Simulation summary

Calculations on Ba₂TiSnO₆ (space group Fm3̄m, cubic) (external pressure of 6 GPa) with GGA-PBEsol yield an a of 8.013 Å, a theoretical density of 6.935 g/cc and an average nearest-neighbor distance of 2.141 Å.
With GGA-PBEsol, we obtain for PbSi₅Ge₆ (space group P4̄m2, tetragonal) an E_f of 0.10 eV per atom.
Calculations on magnesite (MgCO3) (space group R-3c) (+2% biaxial strain in the (0001) plane) with GGA-PBE yield an elastic strain energy of 5.838 meV atom⁻¹ and an average in-plane stress (σ_xx + σ_yy)/2 (tensile > 0) of 5.086 GPa.
With GGA-PBEsol, we obtain for Sn₂GeSiO₈ (space group Cmmm, orthorhombic) (uniaxial strain ∥ [001]: -2.4%) (remark: without LO-TO splitting) a highest Γ-point phonon frequency of 806 cm-1.
With MACE-MPA-0 (machine-learned potential), we obtain for Ta6CAsN4 (space group Pm) (+3% uniaxial strain along [100], other dimensions held) an elastic strain energy of 8.788 meV atom⁻¹ and a σ (uniaxial, tension positive) of 7.117 GPa.
With MACE-MPA-0 (machine-learned potential), we obtain for rock-salt CaSe (space group Fm-3m) a volume per atom of 26.7 Å3/atom.
Calculations on Ga₂AsBi (space group P4̄m2, tetragonal) with HSE yield a calculated band gap of 0.00 eV.
Calculations on Ag2NiSn (space group Pm) (+0.75% biaxial strain in the (001) plane) with PET-OMat-S (machine-learned potential) yield an elastic strain energy of 0.629 meV atom⁻¹ and an average in-plane stress (σ_xx + σ_yy)/2 (tensile > 0) of 0.779 GPa.
With GGA-PBE, we obtain for TaNb₂Fe₃Si₃ (space group Ima2, orthorhombic) a volume per atom of 13.7 Å3/atom.
With PET-OMAD-S (machine-learned potential), we obtain for hcp Fe (space group P63/mmc) (-1.5% uniaxial strain along [11-20]) a lowest Γ-point phonon frequency excluding acoustic modes (imaginary reported as negative) of 245.3 cm-1.
Calculations on ZrWSe₂Te₂ (space group P2/m, monoclinic) with PET-OMAD-S (machine-learned potential) (remark: doubtful: it includes the strain energy of another functional's geometry) yield an E_f of -0.59 eV per atom.
Calculations on YBiIn₂O₆ (space group P3̄m1, trigonal) with GGA-PBEsol yield an a of 3.671 Å, a c of 12.51 Å, a theoretical density of 7.093 g/cc, an average nearest-neighbor distance of 2.158 Å, a shortest In–X distance (X in the first shell) of 2.097 Å and a longest In–neighbour distance in the first coordination sphere of 2.123 Å.